PBEsol run on HLaO (#70) finished: mh* (harmonic average over directions) = 1.118 m_0
PBE run on ordered Sc0.5Ga0.5N (#166), on the lattice of InGaN2 (remark: doubtful) finished: mh* (harmonic average over directions) = 0.559 m_0
PBE run on RbAgIn2Br8 (P-1) (remark: doubtful) finished: mh* (harmonic average over directions) = 1.878 m_0
r2SCAN run on Sc3GaN4 (R-3m) finished: mh* (harmonic average over directions) = 0.688 m_0, modulus of rigidity (Hill average) = 129.6 GPa, E_VRH = 324.4 GPa, elastic stiffness c11 = 430.6 GPa, elastic stiffness c12 = 129.9 GPa
PBE run on Ge2O5W (#12) finished: mh* (harmonic average over directions) = 2.803 m_0
LDA run on AgLiNbO6Ta (#146) (remark: doubtful) finished: mh* (harmonic average over directions) = 1.851 m_0
PBE run on O6Pb2SnZr (#160) (remark: doubtful) finished: mh* (harmonic average over directions) = 1.820 m_0
PBE+SOC run on C2SnZr (#115) finished: mh* (harmonic average over directions) = 0.564 m_0
PBEsol run on MoO9W2 (#65), +0.75% shear strain between [001] and [010] (remark: doubtful: the gap is so narrow that the bands may be inverted) finished: mh* (harmonic average over directions) = 1.835 m_0
PBE run on BaSrZrTiO6 (Pmm2), -0.75% uniaxial strain along [001] (remark: doubtful) finished: mh* (harmonic average over directions) = 1.287 m_0
PBEsol run on AlGa2O6Sc (#146) (remark: doubtful) finished: mh* (harmonic average over directions) = 1.853 m_0
PBE run on Cd2Pb3S4Se (#160) finished: mh* (harmonic average over directions) = 0.588 m_0